1. BaLaAuSe3 in P21/m: r²SCAN+rVV10 electrons per atom (filled shells, Ba 5p) 6.0, band centre from the valence band top (filled shells, Ba 5p) -13.04 eV, electrons per atom (filled shells, La 5d) 1.9, electrons per atom (filled shells, La 4f) 0.2, band centre from the valence band top (filled shells, La 4f) -1.62 eV, electrons per atom (filled shells, Au 5d) 9.7
2. MoCoAs in Pnma: r2SCAN electrons per atom (filled shells, Mo 4d) 5.5, band centre from the Fermi level (filled shells, Mo 4d) -2.93 eV, electrons per atom (filled shells, Co 3d) 7.9, band centre from the Fermi level (filled shells, Co 3d) -2.32 eV, electrons per atom (filled shells, As 4s) 1.5, band centre from the Fermi level (filled shells, As 4s) -13.19 eV
3. Ga$_2$InYS$_6$ in #15: r2SCAN electrons per atom (filled shells, Ga 4p) 1.6, electrons per atom (filled shells, S 3p) 4.7, band centre from the valence band top (filled shells, S 3p) -2.22 eV
4. ThTe2Br2 in C2/m: r²SCAN+rVV10 electrons per atom (filled shells, Th 6d) 2.4, electrons per atom (filled shells, Th 5f) 0.6, band centre from the valence band top (filled shells, Th 5f) -2.13 eV, electrons per atom (filled shells, Te 5s) 1.8, band centre from the valence band top (filled shells, Te 5s) -10.66 eV, electrons per atom (filled shells, Te 5p) 4.1
5. Pd5Ge2 in C2/c: r2SCAN electrons per atom (filled shells, Pd 4d) 9.3, band centre from the Fermi level (filled shells, Pd 4d) -3.07 eV, electrons per atom (filled shells, Ge 4s) 1.4, band centre from the Fermi level (filled shells, Ge 4s) -9.47 eV, electrons per atom (filled shells, Ge 4p) 2.7, band centre from the Fermi level (filled shells, Ge 4p) -4.31 eV
6. MoUBaO$_6$ in #15: r²SCAN+U electrons per atom (filled shells, Ba 5p) 5.9, band centre from the valence band top (filled shells, Ba 5p) -11.74 eV, electrons per atom (filled shells, U 6d) 1.7, band centre from the valence band top (filled shells, U 6d) -4.78 eV, electrons per atom (filled shells, U 5f) 2.4, band centre from the valence band top (filled shells, U 5f) -3.12 eV
7. C4H6AgN3O5 in Pnma: r²SCAN+rVV10 electrons per atom (filled shells, N 2p) 3.0, band centre from the valence band top (filled shells, N 2p) -6.76 eV, electrons per atom (filled shells, H 1s) 0.6, band centre from the valence band top (filled shells, H 1s) -6.59 eV
8. γ-AlO$_2$H in #36: r²SCAN+rVV10 electrons per atom (filled shells, Al 3p) 0.7, band centre from the valence band top (filled shells, Al 3p) -4.00 eV, electrons per atom (filled shells, O 2p) 5.1, band centre from the valence band top (filled shells, O 2p) -3.00 eV, electrons per atom (filled shells, H 1s) 0.4, band centre from the valence band top (filled shells, H 1s) -6.43 eV
9. Sc$_4$GeS$_2$ in #63: r2SCAN electrons per atom (filled shells, Sc 3d) 1.9, band centre from the Fermi level (filled shells, Sc 3d) -2.38 eV, electrons per atom (filled shells, Ge 4s) 1.4, band centre from the Fermi level (filled shells, Ge 4s) -8.65 eV, electrons per atom (filled shells, Ge 4p) 3.5, band centre from the Fermi level (filled shells, Ge 4p) -2.31 eV
10. SnU$_3$Rb$_3$Se$_8$ in #166: r²SCAN+rVV10 electrons per atom (filled shells, Rb 4p) 6.0, band centre from the Fermi level (filled shells, Rb 4p) -11.91 eV, electrons per atom (filled shells, U 6d) 2.2, electrons per atom (filled shells, U 5f) 3.0, band centre from the Fermi level (filled shells, U 5f) -0.83 eV, electrons per atom (filled shells, Sn 5s) 1.9
11. InAuPd$_2$ in #225: r2SCAN electrons per atom (filled shells, Pd 4d) 9.4, band centre from the Fermi level (filled shells, Pd 4d) -2.86 eV, electrons per atom (filled shells, Au 5d) 9.7, band centre from the Fermi level (filled shells, Au 5d) -4.45 eV, electrons per atom (filled shells, In 5s) 1.2, band centre from the Fermi level (filled shells, In 5s) -6.32 eV
12. Pt$_3$RhCa$_2$As$_4$ in #115: r2SCAN electrons per atom (filled shells, Rh 4d) 8.4, band centre from the Fermi level (filled shells, Rh 4d) -2.51 eV, electrons per atom (filled shells, Pt 5d) 8.9, band centre from the Fermi level (filled shells, Pt 5d) -3.97 eV, electrons per atom (filled shells, As 4s) 1.7, band centre from the Fermi level (filled shells, As 4s) -11.82 eV
13. Sn$_2$NiSc$_8$ in #12: r2SCAN electrons per atom (filled shells, Sn 5p) 3.5, band centre from the Fermi level (filled shells, Sn 5p) -2.69 eV
14. KMgPO4·6H2O in Pmn21: r²SCAN+rVV10 electrons per atom (filled shells, K 3p) 6.0, band centre from the valence band top (filled shells, K 3p) -11.38 eV, electrons per atom (filled shells, H 1s) 0.4, band centre from the valence band top (filled shells, H 1s) -6.67 eV, electrons per atom (filled shells, P 3p) 1.1, band centre from the valence band top (filled shells, P 3p) -4.27 eV
15. Zn$_4$MgLa$_2$Ge$_3$ in #115: r2SCAN electrons per atom (filled shells, La 5d) 2.5, band centre from the Fermi level (filled shells, La 5d) -2.69 eV, electrons per atom (filled shells, La 4f) 0.2, band centre from the Fermi level (filled shells, La 4f) -1.88 eV, electrons per atom (filled shells, Zn 3d) 9.9, band centre from the Fermi level (filled shells, Zn 3d) -8.11 eV
16. NiYGe$_3$ in #65: r2SCAN electrons per atom (filled shells, Ge 4p) 2.8, band centre from the Fermi level (filled shells, Ge 4p) -3.76 eV
17. C$_{22}$H$_{42}$N$_4$NiO$_6$ in #2: r²SCAN+rVV10 electrons per atom (filled shells, N 2p) 3.7, band centre from the valence band top (filled shells, N 2p) -6.03 eV, electrons per atom (filled shells, H 1s) 0.6, band centre from the valence band top (filled shells, H 1s) -6.26 eV, electrons per atom (filled shells, Ni 3d) 8.3, band centre from the valence band top (filled shells, Ni 3d) -1.88 eV
18. SnAl$_3$Pt$_4$Ca$_2$ in #115: r2SCAN electrons per atom (filled shells, Sn 5p) 2.9, band centre from the Fermi level (filled shells, Sn 5p) -3.72 eV
19. Al$_2$Cu$_2$IrNiTi$_2$ in #115: r2SCAN electrons per atom (filled shells, Ti 3d) 2.9, band centre from the Fermi level (filled shells, Ti 3d) -2.34 eV, electrons per atom (filled shells, Ni 3d) 8.8, band centre from the Fermi level (filled shells, Ni 3d) -2.23 eV, electrons per atom (filled shells, Ir 5d) 8.1, band centre from the Fermi level (filled shells, Ir 5d) -3.49 eV
20. Pu$_3$NiRb$_2$O$_{12}$ in #2: r²SCAN+U electrons per atom (filled shells, Pu 5f) 4.8, band centre from the valence band top (filled shells, Pu 5f) -2.17 eV, electrons per atom (filled shells, O 2p) 4.5, band centre from the valence band top (filled shells, O 2p) -2.72 eV
21. ScZr3Zn6 in P21/m: r2SCAN electrons per atom (filled shells, Sc 3d) 2.3, band centre from the Fermi level (filled shells, Sc 3d) -1.68 eV, electrons per atom (filled shells, Zr 4d) 3.6, band centre from the Fermi level (filled shells, Zr 4d) -1.72 eV, electrons per atom (filled shells, Zn 3d) 9.9, band centre from the Fermi level (filled shells, Zn 3d) -7.37 eV
22. NbTa$_4$Ti$_2$ in #2: r2SCAN electrons per atom (filled shells, Ti 3d) 2.8, band centre from the Fermi level (filled shells, Ti 3d) -1.26 eV, electrons per atom (filled shells, Ta 5d) 4.1, band centre from the Fermi level (filled shells, Ta 5d) -1.71 eV, electrons per atom (filled shells, Nb 4d) 4.4, band centre from the Fermi level (filled shells, Nb 4d) -1.66 eV
23. Pd$_{12}$HfLa$_3$ in #123: r2SCAN electrons per atom (filled shells, Pd 4d) 9.3, band centre from the Fermi level (filled shells, Pd 4d) -2.91 eV
24. PtPd$_4$Sb$_2$ in #123: r2SCAN electrons per atom (filled shells, Pd 4d) 9.4, band centre from the Fermi level (filled shells, Pd 4d) -3.33 eV, electrons per atom (filled shells, Pt 5d) 9.1, band centre from the Fermi level (filled shells, Pt 5d) -3.31 eV, electrons per atom (filled shells, Sb 5s) 1.6, band centre from the Fermi level (filled shells, Sb 5s) -10.43 eV